Formula  Space group  Case  Theory  Mean distance from B to 4 As neighbours (for the defect's B, 64-site cell, one k-point) [Å]
zinc-blende GaAs  F-43m  B on Ga's site next to Sn on Ga's site, charge +1, Cs symmetry  HSE06 at r2SCAN's lattice  2.163